## amorphous Al₂O₃ bearing 7.2 OH groups per square nanometer, surface O atom (bonded to 2 Al; 4.8 Å below the adsorbate-free surface's top heavy atom) beside the adsorbed product of the step O-H* + InMe3 → O-InMe2* + CH4, adsorbate coverage of 0.90 per nm²
r²SCAN+rVV10 results
remark: one small patch, and a learned potential made the glass; the surface is metastable, as it has a lower form; the product may have lower forms
O-Al bond length (min): 1.70 Å
longest O–Al bond: 1.72 Å